Simulation summary

## F⁻ formation from gaseous SiF2(OH) by electron-induced ion-pair dissociation, leaving SiF(OH)⁺
B2GP-PLYP-D3(BJ)//ωB97X-D3(BJ) results
remark: not checked against measurements
0 K thermochemical threshold energy: 10.94 eV

## 4H-silicon carbide, Ni-for-Si substitution (Ni_Si), 4H polytype, charge -2, spin 1, on the hexagonal site of Si, about C3v symmetry, nucleus: C with 4 Si at 1.87 to 1.91 Å, 4.74 Å from the atom with the most spin, mean of 3 alike
HSE results
¹³C hyperfine tensor eigenvalue with the smallest absolute value: 0.38 MHz
middle principal component of the carbon-13 HFC tensor (ordered by magnitude): 0.41 MHz
largest-magnitude principal value of the ¹³C hyperfine tensor: 1.20 MHz
core spin-polarisation contribution to the ¹³C Fermi contact term: -0.09 MHz

## hydroxylated hexagonal La2O3(0001) slab with a surface OH concentration of 10.0 nm⁻², reaction OH* + BuSH → SBu* + H2O (BuSH = butanethiol), lateral cell area 1.20 nm², under 10 Pa of gas
transition-state theory on HSE06-D3(BJ)//r²SCAN+rVV10 results
remark: r2SCAN+rVV10 missed its lab check on sticking probabilities; an upper limit; no saddle was found; the slab has a lower form; the surface has many forms, and lower ones may exist
log10 γ (γ = reaction probability per collision) at 250 °C: 0.0

## reaction Cu(hfac)2* → Cu(hfac)* + hfac* on Al-terminated θ-CuAl2(001) precovered with 3.8 C2H5 per nm², 1.83 nm² cell, hfac: hexafluoroacetylacetonate
harmonic transition-state theory on r²SCAN+rVV10//rev-vdW-DF2 results
remark: the same calculation in rev-vdW-DF2 missed its lab check on clean surfaces' barriers; the surface itself rearranges; may be too fast, as any rise to the separated fragments isn't counted; further bonds break past the saddle
log10(k_f/s⁻¹) at 200 °C: 7.6
log10(k_f/s⁻¹) at 300 °C: 8.3
log10(k_f/s⁻¹) at 400 °C: 8.8
log10 of the reactive uptake coefficient at 300 °C, excluding site blocking by the layer: 0.0

## aluminum nitride (AlN) (P6_3mc, #186), ordered alloy with scandium at a site fraction x = 1/8 on the aluminum sublattice, B4 parent lattice, cell formula Al7ScN8, cell symmetry P3m1, total charge 0, tensile axis [0001], uniaxial stress conditions
RPBE results
true stress in tension at 14.3% strain: 30.2 GPa
true stress in tension at 15% strain: 30.0 GPa
true stress in tension at 15.6% strain: 29.7 GPa

## CH3CCHC(CH3)O* → CH3CCHCCH3* + O* on Al/Rh-terminated RhAl(110)
harmonic transition-state theory on RPBE//rev-vdW-DF2 results
log10(k_f/s⁻¹) at 200 °C: 5.6
log10(k_f/s⁻¹) at 300 °C: 6.8
log10(k_f/s⁻¹) at 400 °C: 7.7
log10(k_rev/s⁻¹) at 300 °C, per site at unit coverages: 3.5

## monoclinic hafnia, Au-for-Hf substitution (Au_Hf), charge 0, spin 1/2, about C1 symmetry, nucleus: O with 3 Hf at 2.06 to 2.16 Å and 1 O at 2.36 Å, 2.36 Å from the atom with the most spin
DD-PBE0 on HSE06 geometries results
remark: this charge is never the stable one
isotropic part of the ¹⁷O hyperfine tensor: -34.0 MHz
oxygen-17 anisotropic hyperfine constant b, defined by A∥ = a + 2b: -31.0 MHz
oxygen-17 quadrupole coupling constant (QCC): -2.46 MHz
site spin magnetisation (Voronoi-cell integration): 0.184 electrons

## splitting of surface-bound CH3CH2CH3 into surface-bound CH3CHCH3 and one hydrogen adatom on the silicon/titanium-terminated (131) face of C54 TiSi2 (a-axis shortest, c-axis longest)
RPBE//rev-vdW-DF2 results
remark: not checked against measurements
energy of reaction with all species adsorbed separately: 0.59 eV